Computed values

glassy InGaZnO4, O atom (bonded to 2 Ga and 1 Zn; 3.74 Å from the defect) at an O vacancy holding one H (charge +1; as H on metal; the missing O was bonded to 2 Ga and 1 Zn; nearest metals Ga at 1.8 Å, Zn at 1.8 Å, Ga at 2.9 Å, Zn at 3.8 Å and Ga at 3.9 Å); HSE06 on r²SCAN geometries (remark: such values missed their lab check; a learned potential made the glass); ¹⁷O NMR quadrupolar coupling parameter C_Q: 4.65 MHz